formula; space group; case; method; remark; result
CaLaCd2; Fm-3m; (110) surface, 8.1 Å film; PBE+D4; -; work function φ 3.15 eV
BaSr₂TiMoO₈; R3m; -; DFT (PBEsol); doubtful: the cell and its end members may not have kept one structure; ΔH_mix relative to Ba₃TiMoO₈ (R3m) and Sr₃TiMoO₈ (R3m) 8.370 meV/atom
Al₅InTeSe₃S₂; -; atomically thin sheet; DFT-LDA; doubtful; E_vac − E_VBM 5.67 eV
GdFeO3-type BaZrS₃; -; -; DFT (PBEsol); -; E_form -1.88 eV atom⁻¹